Simulation summary

## SiFI(ads) on IrSi(011) (b < a < c setting) with outermost Si layer
rev-vdW-DF2 results
remark: this method missed its lab check
formation energy ΔE$_f$ with respect to gaseous HF, SiH$_4$, HI and H$_2$: -3.70 eV

## (0001) surface of AlN, hydrogen-terminated away from the reaction site, reaction Cl* → Cl(g) (desorption of a radical) at a surface Al atom, three-quarters of the surface atoms H-terminated, an adjacent Al among them, A = 1.00 nm² per cell
rev-vdW-DF2//r2SCAN+rVV10 results
remark: not checked against measurements
reaction energy for desorption: 5.16 eV

## splitting of chemisorbed CH$_2$NH into adsorbed CH$_2$N and a hydrogen adatom on Si-terminated C54-type TiSi$_2$(111)
RPBE//rev-vdW-DF2 results
remark: not checked against measurements
reaction energy for separately adsorbed reactants and products: 0.39 eV

## amorphous In-Ga-Zn oxide (In:Ga:Zn = 4:1:1), Zn atom (bonded to 4 O; 3.97 Å from the defect) at interstitial H (charge -1; as H on metal; nearest metals Zn at 1.6 Å, In at 1.8 Å, In at 3.0 Å, Ga at 3.2 Å and In at 3.2 Å)
r2SCAN meta-GGA results
remark: not checked against measurements; a learned potential made the glass; usually not the lowest form at this charge; without the cell's charged background, about 0.2 eV higher per unit of positive charge; with the core hole its sign may differ
initial-state ΔBE(Zn 1s) vs. the Zn mean in the defect-free film: -0.09 eV
initial-state zinc 1s core-electron binding energy minus that of the same atom without the defect: -0.03 eV

## CCCHCHCCO/Mo(111)
r2SCAN+rVV10//rev-vdW-DF2 results
remark: the same calculation in rev-vdW-DF2 missed its lab check
formation energy taking CH$_4$(g), H$_2$O(g) and H$_2$(g) as reference states: 5.16 eV

## NiSi in Pnma, interstitial O
PBEsol + defect scattering theory results
remark: not checked against measurements
Δρ$_0$,avg/c in the dilute limit: 19.3 μΩ cm per at.%

## tetragonal TiAl$_3$ (titanium trialuminide) in I4/mmm, Co diffusion via vacancies, substitutional on the Al site, paired with an Al vacancy, chemical potentials limited by the elemental phases or spontaneous vacancy formation, competing compounds neglected
PBEsol on r2SCAN geometries results
remark: the same calculation in r2SCAN missed its lab check; diffusion in real samples may be far faster
activation energy for diffusion including vacancy formation in the titanium-rich limit: 2.95 eV
activation energy for diffusion including vacancy formation in the aluminum-rich limit: 3.49 eV

## oxygen adsorption system on fcc iridium (110) with one adsorbed atom per cell, surface cell area 125 Å²
PBEsol + Boltzmann transport results
remark: the same calculation in r2SCAN missed its lab check
diffuse scattering fraction 1 - p (0 for specular scattering): 0.581
resistivity increase due to surface scattering times film thickness, per surface, for thick films, averaged over the direction of current flow: 4.03 μΩ cm nm
dρ/d(1/t) per surface in the thick-film limit, J ∥ [1$\bar{1}$0]: 3.20 μΩ cm nm
dρ/d(1/t) per surface in the thick-film limit, J ∥ [001]: 4.87 μΩ cm nm
diffuse scattering cross-section per defect, σ$_{diff}$: 11.6 Å²
resistivity-thickness product increment from surface defects, per unit areal density (1 nm⁻²), referenced to the clean surface: 0.80 μΩ cm nm